[DFT (r2SCAN)] non-crystalline InGaZnO₄ formed by cooling at 270 kelvin per picosecond, H atom (neighbours Zn at 1.62 Å (which has 3 O), Zn at 1.72 Å (4 O); nearest O at 2.89 and 3.06 Å) at an O vacancy holding two H (charge +2; as one H on metal and a hydroxyl; the missing O was bonded to 3 Zn; nearest metals Zn at 1.8 Å, Zn at 2.2 Å, Zn at 2.5 Å, Zn at 3.2 Å and In at 3.7 Å) (remark: such values missed their lab check, which had only other elements; a learned potential made the glass): ²H QCC (C_Q) = 0.063 MHz, EFG asymmetry parameter η = 0.47
[ωB97M-V//ωB97X-D3(BJ)] gas-phase dissociation Al(nBu)Cl2⁺ → AlCl2⁺ + nBu (remark: not checked against measurements): energy change on dissociation at 0 K = 2.09 eV
[DFT (r2SCAN)] elemental silicon-I, selenium–vacancy pair (VSi–SeSi), spin state with total moment 1 μB for defect charge +1 and 2 μB for defect charge 0 (remark: the spin is unsure; this method missed its lab check): transition level ε(+/0) measured from the VBM = 0.32 eV, transition level ε(+/0) measured down from the CBM = 0.45 eV
[DFT (PBEsol)] CoSi (P213), Sn on Si's site (remark: not checked against measurements): defect formation energy relative to the lowest-energy Sn site at the Co-rich limit where a native defect becomes spontaneous = 0.00 eV, defect formation energy relative to the lowest-energy Sn site at the Si-rich limit where a native defect becomes spontaneous = 0.00 eV, relative formation energy of Sn (most stable site = 0) at chemical potentials midway between the two limits = 0.00 eV
[HSE06 ΔSCF on r2SCAN geometries] non-crystalline In–Ga–Zn oxide with [In]:[Ga]:[Zn] = 2:1:1, O atom (of a hydroxyl; neighbours Ga at 1.98 Å (which has 4 O), Zn at 2.26 Å (5 O), In at 2.28 Å (6 O); H at 1.016 Å; 1.02 Å from the defect) at interstitial H (charge +1; as a hydroxyl; nearest metals Ga at 2.3 Å, Zn at 2.5 Å, In at 2.7 Å, Ga at 2.7 Å and Zn at 2.8 Å) (remark: a learned potential made the glass; without the cell's charged background, about 0.2 eV higher per unit of positive charge): O 1s binding energy relative to the average for oxygen in the defect-free film = 1.44 eV
[r2SCAN + T-matrix and Boltzmann transport] monoclinic gallium sesquioxide, scandium on the gallium site (ScGa), 1×10²⁰ cm⁻³ neutral defects on octahedrally coordinated Ga sites, at 300 K within the relaxation time approximation (remark: this method missed its lab check): ν at 50% cumulative κ_L = 2.3 THz, mean free path below which phonons carry 50% of the heat = 80 nm
[r2SCAN-D4/SMD//B3LYP-D4] cleavage of the Si-N bond in Si(NHSiH₃)₃-NH₂ (Si3N4 cluster model) by aqueous F⁻ in the presence of NH₄⁺, explicit solvation by 3 extra waters, 1 molar etchant in preassociated form, associative channel (remark: this method missed its lab check; the change with temperature is unreliable; ωB97M-V's Si-N barriers are far below those from measured etch rates): decadic logarithm of the Eyring–Polanyi rate per bond in s⁻¹ at 80 °C with the pre-formed etchant complex at 1 mol dm⁻³ = 4.6
[DFT (PBEsol)] In-doped zinc-blende GaN (41.7% of cations replaced), no applied stress, one SQS realization with cell contents Ga₂₈In₂₀N₄₈ (remark: not checked against measurements): lattice constant a = 4.698 Å